compound; space group; case; method; remark; magnetic moment [μB per atom]
VCrMnSi; F4̄3m; -; DFT (r2SCAN); doubtful; 0.50
RuFeP₂; Pmc2₁; -; MS-B86bl; -; 0.03
LaMnSbO₆(112̄0) surface; P312; film thickness 10.2 Å; r2SCAN+rVV10; -; 0.33
Pd₂NiAu(101̄0) surface; R3̄m; film thickness 6.4 Å; DFT (r2SCAN); -; 0.37
Mg₂MnCl₆; C2/m; -; vdW-DF-C09; -; 0.56
TmPd2Si2; I4/mmm; -; DFT-PBEsol; -; 0.27
ZrMnGe(010) surface; Pnma; film thickness 3.7 Å; DFT (r2SCAN); -; 0.99
Mn3Fe5; R-3m; (11-20) surface, 4.8 Å film; DFT-PBEsol; doubtful: the cells may be in different spin or electronic states, so their differences needn't come from the stated change; 1.75